gas-phase reaction GeMe3(nBu) → GeHMe3 + C4H8, C4H8: 1-butene by PBE0-D3(BJ) → magnitude of the imaginary frequency at the transition state 854 cm⁻¹, C···H separation in the TS structure for the bond undergoing scission 1.698 Å, Ge···C separation in the TS structure for the bond undergoing scission 2.408 Å, length of the incipient Ge-H bond at the first-order saddle point 1.743 Å
gas-phase reaction GaH2(NEtMe) → GaH3 + MeN=CHMe by PBE0-D3(BJ) → magnitude of the imaginary frequency at the transition state 682 cm⁻¹, C···H separation in the TS structure for the bond undergoing scission 1.690 Å, Ga···N separation in the TS structure for the bond undergoing scission 2.055 Å, length of the incipient Ga-H bond at the first-order saddle point 1.694 Å
gas-phase reaction Zn(OEt)2 + NH3 → Zn(NH2)(OEt) + EtOH by PBE0-D3(BJ) → magnitude of the imaginary frequency at the transition state 1093 cm⁻¹, N···H separation in the TS structure for the bond undergoing scission 1.313 Å, Zn···O separation in the TS structure for the bond undergoing scission 2.037 Å, length of the incipient O-H bond at the first-order saddle point 1.198 Å, length of the incipient Zn-N bond at the first-order saddle point 1.951 Å
gas-phase reaction InH2(SH) → InH + H2S by PBE0-D3(BJ) → magnitude of the imaginary frequency at the transition state 1003 cm⁻¹, In···H separation in the TS structure for the bond undergoing scission 1.766 Å, In···S separation in the TS structure for the bond undergoing scission 2.734 Å, length of the incipient S-H bond at the first-order saddle point 1.912 Å
gas-phase reaction TiCl4 + HF → TiFCl3 + HCl by PBE0-D3(BJ) → magnitude of the imaginary frequency at the transition state 513 cm⁻¹, F···H separation in the TS structure for the bond undergoing scission 1.179 Å, Ti···Cl separation in the TS structure for the bond undergoing scission 2.546 Å, length of the incipient Cl-H bond at the first-order saddle point 1.507 Å, length of the incipient Ti-F bond at the first-order saddle point 1.965 Å
gas-phase reaction ScMe3 + H2O → ScMe2(OH) + CH4 by PBE0-D3(BJ) → magnitude of the imaginary frequency at the transition state 478 cm⁻¹, O···H separation in the TS structure for the bond undergoing scission 1.095 Å, Sc···C separation in the TS structure for the bond undergoing scission 2.287 Å, length of the incipient C-H bond at the first-order saddle point 1.643 Å, length of the incipient Sc-O bond at the first-order saddle point 2.108 Å
gas-phase reaction GeH3Ph → GeH2 + C6H6 by PBE0-D3(BJ) → magnitude of the imaginary frequency at the transition state 1127 cm⁻¹, Ge···H separation in the TS structure for the bond undergoing scission 1.569 Å, Ge···C separation in the TS structure for the bond undergoing scission 2.191 Å, length of the incipient C-H bond at the first-order saddle point 1.518 Å
gas-phase reaction SbH3 + HF → SbH2F + H2 by PBE0-D3(BJ) → magnitude of the imaginary frequency at the transition state 1228 cm⁻¹, F···H separation in the TS structure for the bond undergoing scission 1.221 Å, Sb···H separation in the TS structure for the bond undergoing scission 2.038 Å, interatomic distance of the forming hydrogen-hydrogen bond in the transition structure 0.957 Å, length of the incipient Sb-F bond at the first-order saddle point 2.228 Å
gas-phase reaction Ta(NMe2)5 + HF → TaF(NMe2)4 + HNMe2 by PBE0-D3(BJ) → magnitude of the imaginary frequency at the transition state 173 cm⁻¹, F···H separation in the TS structure for the bond undergoing scission 1.080 Å, Ta···N separation in the TS structure for the bond undergoing scission 2.212 Å, length of the incipient N-H bond at the first-order saddle point 1.357 Å, length of the incipient Ta-F bond at the first-order saddle point 2.923 Å
the gas-phase reaction Al(CH3CH2CH2CH2)(CH3)2 → AlH(CH3)2 + CH3CH2CHCH2 by PBE0-D3(BJ) → absolute value of the TS imaginary frequency 583 cm⁻¹, TS C···H distance (bond cleavage) 1.781 Å, TS Al···C distance (bond cleavage) 2.136 Å, transition-state Al–H distance for the bond being formed 1.665 Å
gas-phase reaction SiH2I2 → SiHI + HI by ωB97M-V → magnitude of the imaginary frequency at the transition state 338 cm⁻¹, Si···H separation in the TS structure for the bond undergoing scission 1.745 Å, Si···I separation in the TS structure for the bond undergoing scission 3.004 Å, length of the incipient I-H bond at the first-order saddle point 1.782 Å
gas-phase reaction NbH(NMe2)4 → Nb(NMe2)3 + HNMe2 by PBE0-D3(BJ) → magnitude of the imaginary frequency at the transition state 932 cm⁻¹, Nb···H separation in the TS structure for the bond undergoing scission 1.891 Å, Nb···N separation in the TS structure for the bond undergoing scission 2.164 Å, length of the incipient N-H bond at the first-order saddle point 1.255 Å
gas-phase reaction Al(CH2CHCH2)(CH3)2 → Al(CH3) + CH3CH2CHCH2 by PBE0-D3(BJ) → absolute value of the TS imaginary frequency 654 cm⁻¹, shortest Al-C distance in the transition state (breaking bond) 2.170 Å, longest Al-C distance in the transition state (breaking bond) 2.303 Å, r‡(C–C), forming bond 1.93 Å
gas-phase reaction GaH2(OiPr) → GaH3 + Me2CO by PBE0-D3(BJ) → magnitude of the imaginary frequency at the transition state 551 cm⁻¹, C···H separation in the TS structure for the bond undergoing scission 1.775 Å, Ga···O separation in the TS structure for the bond undergoing scission 2.022 Å, length of the incipient Ga-H bond at the first-order saddle point 1.657 Å
the gas-phase reaction Pb(OiPr)4 → PbH(OiPr)3 + Me2CO by PBE0-D3(BJ) → magnitude of the imaginary frequency at the transition state 874 cm⁻¹, C···H separation in the TS structure for the bond undergoing scission 1.578 Å, Pb···O separation in the TS structure for the bond undergoing scission 2.317 Å, length of the incipient Pb-H bond at the first-order saddle point 1.929 Å
the gas-phase reaction GaCl2(NEt2) → GaCl2(NHEt) + C2H4 by PBE0-D3(BJ) → magnitude of the imaginary frequency at the transition state 1017 cm⁻¹, C···H separation in the TS structure for the bond undergoing scission 1.716 Å, N···C separation in the TS structure for the bond undergoing scission 1.537 Å, length of the incipient N-H bond at the first-order saddle point 1.141 Å